SnEu₂Cl₆ (P6̄2m); the free ion's multiplets; effective paramagnetic moment μ_eff of the isolated f-electron ion at 300 K: 7.9 μB
elpasolite CeLiCs₂Cl₆; the free ion's multiplets; effective paramagnetic moment μ_eff of the isolated f-electron ion at 300 K: 2.6 μB
HfNd₃Sb₅ (P6₃/mcm); the free ion's multiplets; effective paramagnetic moment μ_eff of the isolated f-electron ion at 300 K: 3.7 μB
TaPmO₄ (P2₁/c); the free ion's multiplets; effective paramagnetic moment μ_eff of the isolated f-electron ion at 300 K: 2.9 μB
CoErSi₂ (Cmcm); the free ion's multiplets; effective paramagnetic moment μ_eff of the isolated f-electron ion at 300 K: 9.6 μB
Bi₂AuSm (P4/nmm); the free ion's multiplets; effective paramagnetic moment μ_eff of the isolated f-electron ion at 300 K: 1.6 μB
RhYbH₃ (Pm3̄m); the free ion's multiplets; effective paramagnetic moment μ_eff of the isolated f-electron ion at 300 K: 0.00 μB